According to HSE06-D3(BJ)//r²SCAN+rVV10, the reaction O-H* + In(acac)3 → O-In(acac)2* + Hacac (first ligand exchange) on α-cristobalite SiO2(101) with 4.9 single silanols per nm² (1.63 nm² cell) (remark: r2SCAN+rVV10 missed its lab check on barriers; a higher saddle may lie on the way) has a reaction barrier with respect to the adsorbed initial state of 0.37 eV, an energy of the activated complex with the isolated reactants taken as zero of -1.21 eV, an E(TS) − E(adsorbed products) of 0.29 eV and an overall E_a (max. rise from any state to a later state, incl. desorption) of 0.90 eV.
According to HSE06-D3(BJ)//r²SCAN+rVV10 with a ωB97M-V cluster correction, the etch step (*Ge)SiH2(OH) + HCl(g) → *GeH + SiH2Cl(OH)(g) (HCl breaking the last Si-Ge back bond) on Ge(111), with one H on each top Ge atom (1.25 nm² cell) (remark: r2SCAN+rVV10 missed its lab check on barriers) has an activation energy E_a with respect to the adsorbed reactant state of 1.53 eV, a transition-state energy minus the sum of the isolated reactant energies of 1.23 eV and an E(TS) − E(adsorbed products) of 2.13 eV.